First-principles data

Within r2SCAN+U, Sr2Ti2AsF5 [P2/c] is found to have a net magnetic moment μ of 0.00 μB/atom. Within r2SCAN, intermetallic YCo [R-3m] is found to have a net magnetic moment μ of 0.00 μB/atom. In the lab, YCo (amorphous) shows a saturation moment per atom of 0.3 μB (film, 4.2 K). Within r2SCAN+U, Cu5FeRh6O13 [Pmn21] is found to have a net magnetic moment μ of 0.00 μB/atom. Within HSE06, strontium lanthanum tungsten oxide (SrLa2WO7) [P2_1/c] is found to have a net magnetic moment μ of 0.00 μB/atom. Within r2SCAN, ZrGe2N4 [P4_122] is found to have a net magnetic moment μ of 0.00 μB/atom. gold tin oxide (Au2SnO4) [P-1] was studied in r2SCAN+rVV10, where its net magnetic moment μ equals 0.00 μB/atom. Within r2SCAN+D4, La4SbO4I [P2/m] is found to have a net magnetic moment μ of 0.00 μB/atom. Within r2SCAN+rVV10, copper(I) telluride [R-3m] is found to have a net magnetic moment μ of 0.00 μB/atom. lithium hexafluorotitanate [P4_2/mnm] was studied in r2SCAN, where its net magnetic moment μ equals 0.00 μB/atom. titanium nickel tin [P6_3mc] was studied in r2SCAN, where its net magnetic moment μ equals 0.00 μB/atom. Within r2SCAN+rVV10, Sr3Ge10 [R-3m] is found to have a net magnetic moment μ of 0.00 μB/atom. Within r2SCAN+rVV10, beryllium tin nitride (BeSn2N2) [Pmc2_1] is found to have a net magnetic moment μ of 0.00 μB/atom. Within r2SCAN, intermetallic W3Sn2 [P2_1/m] is found to have a net magnetic moment μ of 0.00 μB/atom. Within r2SCAN, intermetallic TiAg5Hg [P4mm] (remark: the magnetic order is undecided) is found to have a net magnetic moment μ of 0.14 μB/atom. Ta3V5Ru16ZnSi7 [I-4m2] was studied in r2SCAN, where its net magnetic moment μ equals 0.00 μB/atom. Within r2SCAN, copper(III) oxide [Cmmm] is found to have a net magnetic moment μ of 0.28 μB/atom. Sc2ZrFe4Ru2Sb3 [I4/mmm] was studied in PBEsol, where its net magnetic moment μ equals 0.00 μB/atom. LiLuHf3Si4O16 [P1] was studied in PBE0, where its net magnetic moment μ equals 0.00 μB/atom. yttrium manganese telluride (Y2Mn2Te5) [C2/m] was studied in r2SCAN+rVV10, where its net magnetic moment μ equals 0.00 μB/atom. hafnium iron gallium silicide (Hf3Fe3Ga2Si) [P-62m] was studied in r2SCAN, where its net magnetic moment μ equals 0.00 μB/atom. Cu2NbO4F [Pnnm] was studied in r2SCAN, where its net magnetic moment μ equals 0.00 μB/atom. copper arsenide (Cu3As2) [R-3m] was studied in r2SCAN+rVV10, where its net magnetic moment μ equals 0.00 μB/atom. Within r2SCAN, Mg3NiAlMo6N12 [P312] (remark: the magnetic order is undecided) is found to have a net magnetic moment μ of 0.09 μB/atom. Within r2SCAN, Y4B [P2/m] (remark: the magnetic order is undecided) is found to have a net magnetic moment μ of 0.37 μB/atom.